According to r²SCAN+rVV10, C12H10ClFN2O2 [No. 2] has a VB1–VB2 splitting of 0.03 eV.

At the r2SCAN meta-GGA level, cesium hexafluoroarsenate [No. 148] shows a VB1–VB2 splitting of 0.00 eV.

According to r²SCAN+rVV10, C6H24F2N12O10P2 [P1] has a VB1–VB2 splitting of 0.01 eV.

At the r2SCAN meta-GGA level, CaBi2O3(TeO3) [No. 146] shows a VB1–VB2 splitting of 0.82 eV.

At the r2SCAN meta-GGA level, Mg2ZnCrN4 [No. 121] shows a VB1–VB2 splitting of 0.18 eV.

According to r2SCAN meta-GGA, BaSrAg2S2F2 [No. 99] has a VB1–VB2 splitting of 0.00 eV.

At the r2SCAN meta-GGA level, CdCoIO6 [No. 149] shows a VB1–VB2 splitting of 0.00 eV.

According to r2SCAN meta-GGA, CdReO4Cl [No. 12] has a VB1–VB2 splitting of 0.08 eV.

At the r²SCAN+rVV10 level, CsKHgBr4 [No. 11] shows a VB1–VB2 splitting of 0.01 eV.

According to r²SCAN+rVV10, K3Bi2InS6 [C2/m] has a VB1–VB2 splitting of 0.11 eV.

At the r²SCAN+rVV10 level, C5H10BrN3O [P-1] shows a VB1–VB2 splitting of 0.01 eV.

According to r²SCAN+rVV10, KZnSbS3 [P21/m] has a VB1–VB2 splitting of 0.06 eV.